formula	space group	system	theory	formation energy per atom [eV/atom]
triclinic Mn2 Na2 Ni3 O10 Sn2	P-1, No. 2	-	DFT (r2SCAN)	-1.63
triclinic Al1 Ba2 Mn1 N3	P-1, No. 2	-	DFT (r2SCAN)	-0.88
triclinic F7 N3 Ni2 O3	P1, No. 1	-	r2SCAN+rVV10	-1.19
monoclinic Fe4 Li1 N4	P21/m, No. 11	-	DFT (r2SCAN)	-0.13
trigonal Hf2 N1 P1 S1	P-3m1, No. 164	-	r2SCAN+rVV10	-1.69
Mg5MnV2O8	I212121	-	r2SCAN+U	-2.67
KAuTe	P63/mmc	-	r2SCAN+rVV10	-0.73
triclinic Al2 In1 O6 Ti1	P1, No. 1	-	r2SCAN+U	-2.90
SrCaHf2Ta4O12	P21/m	-	r2SCANh	-3.19
orthorhombic O2 Pd1 Ti1	Pmm2, No. 25	-	r2SCAN+U	-2.29
BeP2S6	Fdd2	-	DFT (r2SCAN)	-0.43
orthorhombic As1 Mg2 N3	Cmc21, No. 36	-	DFT (r2SCAN)	-0.66
rhombohedral Cr3 Ge4 Ni1	R3, No. 146	-	DFT (r2SCAN)	0.03
rhombohedral Rb3 Sb1 Te4	R3c, No. 161	without spin polarization	r2SCAN+rVV10	-0.81
Mn2Pd3	I4/mmm	-	DFT (r2SCAN)	-0.48
monoclinic La1 Sb1 Te3	P2/c, No. 13	-	r2SCAN+rVV10	-1.00
AlP3O6N2	C2	-	r2SCAN+rVV10	-2.08
Mg2HfV2O6	Pnma	-	r2SCAN+U	-2.88
tetragonal ditantalum boride	I4/mcm, No. 140	-	DFT (r2SCAN)	-0.59
orthorhombic Se4 Sn1 Y2	Pnma, No. 62	-	r2SCAN+rVV10	-1.66
monoclinic N2 Ni1 Ta1	C2/m, No. 12	-	DFT (r2SCAN)	-0.64
TaRu	P2/m	-	DFT (r2SCAN)	-0.42
monoclinic N1 Ni6 Y3	P21/m, No. 11	-	DFT (r2SCAN)	-0.59
orthorhombic Ga1 O12 Sb1 Ti4	P21212, No. 18	-	r2SCANh	-2.83
tetragonal B1 Cr3 Zn1	P4mm, No. 99	-	DFT (r2SCAN)	0.24
tetragonal niobium oxyphosphate	P42, No. 77	-	DFT (r2SCAN)	-2.42
monoclinic Ag1 Al1 F5	C2/c, No. 15	-	DFT (r2SCAN)	-2.75
Hg3CdO4	R-3m	-	r2SCAN+rVV10	-0.61
hexagonal Co2 La1 Ni8 Th1	P6/mmm, No. 191	-	DFT-PBEsol	-0.26
trigonal Ca6 Mg3 N2 Sb2 Si1	P-3m1, No. 164	-	r2SCAN+rVV10	-0.84
OsSe6	P1	-	r2SCAN+rVV10	-0.08
monoclinic Ba1 Ge2 Hg1 O6	P21/c, No. 14	-	DFT (r2SCAN)	-1.81